V_Se with an added Cl in the near-interface region of amorphous HfO<sub>2</sub> on a WSe<sub>2</sub> monolayer, 1.6 Å into the monolayer WSe2 from interface 1 / TASK (remark: one site in one model; its depth differs with its charge; the same calculation in HSE06 missed its lab check) / ε(+1/-1) − E<sub>VBM</sub> (monolayer WSe<sub>2</sub>) 1.07 eV / ε(-1/-2) − E<sub>VBM</sub> (monolayer WSe<sub>2</sub>) 1.27 eV